Formula; Symmetry; System; Method; Remark; Result
(110)-oriented RuIrGeSi surface; P4mm, No. 99; 10.3 Å thick; DFT (PBEsol); -; DOS within ~0.2 eV of E_F 0.506 states/eV per atom
FeNiB₂; -; (010) slab, ca. 9 Å thick, in the ordered crystal's own setting, outermost Fe sites occupied by Mn; DFT (PBEsol); -; "DOS within ~0.2 eV of E_F 0.445 states/eV per atom; electron spin polarization in an energy window around E_F -15.61 %; maximum spin magnetic moment on a single atom 1.832 μB"
Li₅TlIn; R3m, No. 160; -; DFT (r2SCAN); -; DOS within ~0.2 eV of E_F 0.306 states/eV per atom
(110)-oriented TaZrCN surface; P4/mmm, No. 123; 4.5 Å thick; DFT (PBEsol); -; DOS within ~0.2 eV of E_F 0.468 states/eV per atom
(100)-oriented Li₂AgCd surface; F4̄3m, No. 216; 11.4 Å thick; rev-vdW-DF2; doubtful; DOS within ~0.2 eV of E_F 0.387 states/eV per atom
Mg2Ge; -; (111) film, about 11 Å thick, with Sn for the outermost Mg; DFT (PBE); -; DOS within ~0.2 eV of E_F 0.189 states/eV per atom
(110)-oriented CoNiSi₂ surface; Pmm2, No. 25; 4.4 Å thick; DFT (LDA); -; "DOS within ~0.2 eV of E_F 0.780 states/eV per atom; maximum spin magnetic moment on a single atom 0.000 μB"
(110)-oriented MnFe surface; P4/mmm, No. 123; 5.1 Å thick; DFT (PBE); doubtful; DOS within ~0.2 eV of E_F 2.411 states/eV per atom
rock-salt ZrN; Fm-3m; (001) surface, 11.5 Å film; DFT (LDA); -; DOS within ~0.2 eV of E_F 0.340 states/eV per atom
(100)-oriented HfZrC₂ surface; P4/nmm, No. 129; 9.8 Å thick; DFT (PBE); -; DOS within ~0.2 eV of E_F 0.352 states/eV per atom
(112̄0)-oriented IrCo surface; R3̄m, No. 166; 8.0 Å thick; DFT (PBE); not the ground state; "DOS within ~0.2 eV of E_F 1.476 states/eV per atom; electron spin polarization in an energy window around E_F -15.99 %; maximum spin magnetic moment on a single atom 1.802 μB"
(101̄0)-oriented CoAu₃Cu₂Sn₆ surface; P3̄m1, No. 164; 3.6 Å thick; DFT (PBEsol); -; DOS within ~0.2 eV of E_F 0.661 states/eV per atom
TaZrN; -; (100) slab, ~8 Å thick, outermost Zr replaced by Hf; AM05; -; DOS within ~0.2 eV of E_F 0.802 states/eV per atom
Li₃Al₂; R3̄m, No. 166; -; optB88-vdW; -; DOS within ~0.2 eV of E_F 0.193 states/eV per atom
indium(III) telluride (In₂Te₃); R3̄m, No. 166; atomically thin sheet, 2-layer stack; PBE+D3(BJ); -; DOS within ~0.2 eV of E_F 0.361 states/eV per atom
yttrium dodecaboride (YB₁₂); Fm3̄m, No. 225; (001) facet, 11.2 Å thick; DFT (r2SCAN); -; DOS within ~0.2 eV of E_F 0.162 states/eV per atom